Simulation summary

Formula	Space group	Theory	Magnetic moment per atom [μB per atom]
AlInCaTe4	#82	HSEsol	0.00
YMgSn	I4/mmm	r2SCAN	0.00
Fe2CsO4	#190	r2SCAN	0.00
BaSiO2Cl2	#194	r²SCAN+rVV10	0.00